substrate-free Hf$_{0.5}$Zr$_{0.5}$O$_2$ film with a thickness of 8 cation layers, cut parallel to the (001) plane of the polar Pca21 crystal, polarization along c, alternating Hf and Zr planes, 1×2 supercell, 1 O²⁻ moved from the negative to the positive surface per 53 Å² cell by r2SCAN+rVV10 (remark: not checked against measurements) -> change from the bulk in the spacing between cation layers 3 and 4 (counted from the polarization's positive face) -1.0 %, change from the bulk in the spacing between cation layers 5 and 6 (counted from the polarization's positive face) 0.0 %, change from the bulk in the spacing between cation layers 6 and 7 (counted from the polarization's positive face) 0.6 %